sodium magnesium chloride Na2MgCl4 (Fd-3m, cubic), ion: Mg, by: vacancy, directions: 1 by a search for hops corrected in HSE06 (with a learned potential, which alone relaxed some or all structures) (remark: here with no correction for the supercell's size) -> HSE06 hybrid-functional diffusion barrier of magnesium vacancies along the easiest route 0.52 eV
Mg32TeSe25S6 (R3m, rhombohedral) by a search for hops corrected in HSE06 (with a learned potential, which alone relaxed some or all structures) -> HSE06 hybrid-functional diffusion barrier of magnesium vacancies along the easiest route 0.88 eV
Nd6Mg3GeSe14 (P3, trigonal), ion: Mg, by: vacancy, directions: 1 by a search for hops corrected in HSE06 (with a learned potential, which alone relaxed some or all structures) -> HSE06 hybrid-functional diffusion barrier of magnesium vacancies along the easiest route 0.80 eV